| compound | system | method | remark | result |
|---|---|---|---|---|
| gas-phase reaction Al(CH3)(OH)2 + H2O → Al(OH)3 + CH4 | - | ωB97M-V//ωB97X-D3(BJ) | this method missed its lab check on activation energies | activation enthalpy ΔH‡ at 298 K for the singlet pathway from isolated reactants -2.7 kJ mol⁻¹ |
| initially clean diamond(100)-(2×1) with symmetric dimers after adsorption of 7.9 O atoms per nm² | 1.01 nm² surface cell | r²SCAN+rVV10 | a rebuilt layer, which a real surface needn't reach; r2SCAN+rVV10's magnetism here may be an artefact; this method missed its lab check on level shifts | vacuum level shift relative to the unmodified surface, referenced to the electrostatic potential deep in the slab 1.90 eV |